First-principles data

In9SnBi2 (P4/mmm, tetragonal) by PET-MAD-S 1.6 (machine-learned potential) -> lowest optical phonon frequency at Γ (imaginary shown as negative) -44.53 1/cm
SnZrBr6 (C2/m) by PET-OMat-S+D3(BJ) (machine-learned potential) -> lowest optical phonon frequency at Γ (imaginary shown as negative) 30.54 1/cm